First-principles data

| Formula | System | Theory | Zn–O_LG distance (LG: leaving group) [Å] | Imaginary-mode frequency νi (magnitude) [cm-1] | r(Zn–F, forming) [Å] | ∠(forming bond, bond to LG) [deg] |
|---|---|---|---|---|---|---|
| second transition state in the aqueous cleavage of the Zn-O bond of Zn(OH)(H2O)2-OZn(OH)(H2O)2 (a cluster model of an oxide of In, Ga, Zn or Sn, such as IGZO or ITO) by two HF | 3 further explicit waters, etchant at 1 mol/L, its parts already together, a path on which the metal first binds the new group; at this point: Zn-F forms | B3LYP-D4/C-PCM | 2.020 | 95 | 2.577 | 93 |